{"formula": "CH3CH2I* dissociation into C2H5* + I* on the Mo(110) surface at an acac coverage of 2.3 nm⁻²", "case": "1.75 nm² cell, acac: acetylacetonate", "xc": "harmonic transition-state theory on rev-vdW-DF2", "remark": "this method missed its lab check on clean surfaces' barriers; the layer has a lower arrangement that the search missed", "log10(k_1/s⁻¹), forward step, T = 200 °C": 6.4, "log10(k_1/s⁻¹), forward step, T = 300 °C": 7.6, "log10(k_1/s⁻¹), forward step, T = 400 °C": 8.4}
{"formula": "dissociation of adsorbed CHC(O)CCHO into adsorbed CHCC(CH)O and O on Ir(100)", "xc": "harmonic transition-state theory on r²SCAN+rVV10//rev-vdW-DF2", "remark": "the same calculation in rev-vdW-DF2 missed its lab check on barriers; the barrier may be too low, as DFT didn't follow the whole path", "log10(k_1/s⁻¹), forward step, T = 200 °C": 1.3, "log10(k_1/s⁻¹), forward step, T = 300 °C": 3.4, "log10(k_1/s⁻¹), forward step, T = 400 °C": 4.9, "log10 k_b (s⁻¹ per site, unit coverages) at 300 °C": 4.5}
{"formula": "the reaction Rh(MeCp)(chd)* → Rh(chd)* + (MeCp)* on Rh(211)", "case": "chd: 1,3-cyclohexadiene", "xc": "harmonic transition-state theory on r²SCAN+rVV10//rev-vdW-DF2", "remark": "the same calculation in rev-vdW-DF2 missed its lab check on barriers; an adsorbate's ring lies on the surface, and has nearly left its metal; no saddle, as the path falls straight to the products; the slab's lower magnetic state isn't used", "log10(k_1/s⁻¹), forward step, T = 200 °C": 12.1, "log10(k_1/s⁻¹), forward step, T = 300 °C": 12.3, "log10(k_1/s⁻¹), forward step, T = 400 °C": 12.4}
{"formula": "reaction Ru(acac)2(CO)* → Ru(acac)(CO)* + acac* on Ru(10-15)", "case": "acac: acetylacetonate", "xc": "harmonic transition-state theory on rev-vdW-DF2", "remark": "this method missed its lab check on barriers; the barrier may be too low, as DFT didn't follow the whole path", "log10(k_1/s⁻¹), forward step, T = 200 °C": 9.1, "log10(k_1/s⁻¹), forward step, T = 300 °C": 9.7, "log10(k_1/s⁻¹), forward step, T = 400 °C": 10.1, "log10 k_b (s⁻¹ per site, unit coverages) at 300 °C": 2.1}